Simulation summary

perovskite BaZrO3 with 1 Ga for Zr and 1 Nb for Zr in 8 formula units (lowest arrangement found, stress-free, space group C2/m) was studied in r²SCAN+rVV10 (remark: not checked against measurements; its symmetry isn't settled), where its share of O in the valence band edge equals 0.99, its share of Nb in the conduction band edge equals 0.52, its share of Zr in the conduction band edge equals 0.36 and its share of O in the conduction band edge equals 0.10.
the reaction CH3CCHC(CH2)O* → CH2CCHC(CH2)O* + H* on Al/Cu-terminated η2-CuAl(001) (axes b < c < a) was studied in harmonic transition-state theory on rev-vdW-DF2 (remark: this method missed its lab check on barriers), where its log10 of the forward rate constant in s⁻¹ (200 °C) equals -0.7, its log10 of the forward rate constant in s⁻¹ (300 °C) equals 1.5, its log10 of the forward rate constant in s⁻¹ (400 °C) equals 3.1 and its log10 of the backward rate constant in s⁻¹ (300 °C, per site at unit coverages) equals 4.2.
Within r²SCAN, substitutional magnesium on the silicon site complexed with substitutional arsenic on the silicon site in 4H-silicon carbide (4H polytype, charge -1, C1 symmetry, local vibrational mode: the 3rd highest of 5, mostly of atoms other than the defect's Mg, in a phonon gap) (remark: its lab check passed, but had no case like this; the structure may be metastable in r2SCAN) is found to have a harmonic wavenumber of 709 cm-1, a harmonic wavenumber (²⁶Mg in place of ²⁴Mg at the defect's Mg) of 708 cm-1 and a harmonic wavenumber (¹³C in place of ¹²C at a C 2.09 Å from the defect's Mg) of 692 cm-1.
interstitial H in the subsurface of Sc-terminated ScSi(010) (axes c < a < b, the most weakly bound atom of an adsorbed layer of 10.3 H atoms/nm² (6 per cell), with the others left on the surface, most stable site 2.15 to 4.3 Å deep) was studied in BEEF-vdW on rescaled rev-vdW-DF2 geometries (remark: the same calculation in rev-vdW-DF2 missed its lab check on pure metals), where its energy relative to H on the surface equals -0.07 eV.
Within r²SCAN on HSE06 geometries, substitutional indium on the hafnium site in polar orthorhombic hafnium oxide in Pca2₁, #29 (charge +1, spin 1, about C1 symmetry, nucleus: O with 3 Hf at 2.11 to 2.25 Å and 1 O at 2.34 Å, 4.43 Å from the atom with the most spin) (remark: a lower, rearranged state exists; the electron may be partly the host's own; in a test radical the isotropic part was over 25% off the all-electron value) is found to have an isotropic ¹⁷O hyperfine coupling a of -32.5 MHz and an axial ¹⁷O hyperfine coupling b (A∥ = a + 2b) of -31.1 MHz.
The band of the Si-H stretch of SiH bonded to three Si (one mode per cell) at the reacting site before the step Cl* + H* → HCl(g) (at neighbouring atoms of two dimers in one row (Si-Cl and Si-H)) on otherwise clean Si0.75Ge0.25(001)-2×1 (2.4 nm² cell) was studied in GGA-PBEsol (remark: not checked against measurements), where its infrared intensity (per cell, field normal to the surface) equals 8.4 km/mol.
Within HSE, H interstitial in amorphous In-Ga-Zn-O (In:Ga:Zn = 5:1:6) (realization no. 6 of the 162-atom cell) (remark: a learned potential made the glass; the activation energy is too high, to judge by measurements) is found to have a long-range migration barrier from the deepest site (charge +1) of 1.01 eV.
Substitutional zinc on the aluminum site complexed with substitutional chlorine on the oxygen site in sapphire (alumina) (charge +1, spin 1/2, about C1 symmetry, nucleus: Al with 5 O at 1.78 to 2.03 Å and 1 Cl at 2.25 Å, 2.03 Å from the atom with the most spin) was studied in DD-PBE0 on HSE06 geometries, where its net spin on the atom (in its Voronoi cell) equals -0.006 electrons.
a regular Si-Si bond near the SiO₂/strained-Si₀.₅Ge₀.₅(001) interface (lattice-matched in plane to Si) (1.5 Å into the Si0.5Ge0.5 from interface 1, at a site bonded to 1 Ge + 1 O + 2 Si, Fermi level at the VBM of Si0.5Ge0.5) was studied in r²SCAN (remark: one site in one model; not checked against measurements), where its formation energy from the neutral site as built (charge +2) equals 2.54 eV, its formation energy from the neutral site as built (charge 0) equals 0.00 eV and its formation energy from the neutral site as built (charge -1) equals 0.53 eV.
C on N's site next to Zr on Al's site in wurtzite AlN in P63mc (charge -1, spin 1/2, about Cs symmetry, nucleus: Al with 4 N at 1.86 to 1.91 Å, 3.01 Å from the atom with the most spin) was studied in r²SCAN on HSE06 geometries, where its quadrupole coupling eQVzz/h of ²⁷Al equals -2.07 MHz and its net spin on the atom (in its Voronoi cell) equals 0.018 electrons.
Within r²SCAN, a freestanding 1.53-nm-thick (111)-oriented thin film of Al₂Sc in Fd-3m, #227 (atomic layers: 13, termination: Al on Sc (both surfaces), as-cut outer layer spacing: 1.64 Å) (remark: not checked against measurements) is found to have an excess energy over the bulk crystal (0 K, surplus atoms referred to Al metal) of 0.144 eV/atom and an excess energy per nominal surface area (0 K, surplus atoms referred to Al metal) of 0.98 J/m².
Within harmonic transition-state theory on optB88-vdW//rev-vdW-DF2, the reaction Ir(C2H4)2(Cp)* → Ir(cyclo[CCHCHCHCH])(C2H4)2* + H* on Ir(111) (remark: the same calculation in rev-vdW-DF2 missed its lab check on barriers; an adsorbate's ring lies on the surface, and has nearly left its metal; the barrier may be too low, as DFT didn't follow the whole path; no saddle, as the path falls straight to the products) is found to have a log10 of the backward rate constant in s⁻¹ (300 °C, per site at unit coverages) of -10.4.